Calculated properties

## MgCu2SiTe4 (I-42m)
PET-OMat-S (machine-learned potential) results
bulk modulus: 48 GPa

## GaPd2La (P6_3/mmc)
MACE-MPA-0 (machine-learned potential) results
bulk modulus: 73 GPa

## PdNiGa (P4/nmm)
HSE06 results
bulk modulus: 163 GPa

## BaPtS (P63/mmc)
PBEsol results
bulk modulus: 81 GPa

## half-Heusler IrTiAs
PBEsol results
bulk modulus: 187 GPa

## BiNaKRb (F-43m)
LDA results
bulk modulus: 19 GPa

## Sn4AgIr (P4/mmm)
PET-OMat-S (machine-learned potential) results
bulk modulus: 63 GPa

## Sc2AlO (P63/mmc)
PBEsol results
bulk modulus: 114 GPa

## IrTa (I4_1/amd)
PBEsol results
bulk modulus: 297 GPa

## GaY2Si2 (Immm)
PBEsol results
bulk modulus: 89 GPa

## Cu2HgSiS2Se2 (Fmm2)
r2SCAN results
bulk modulus: 71 GPa

## TiNb3C2N2 (I4/mmm)
PBEsol results
bulk modulus: 319 GPa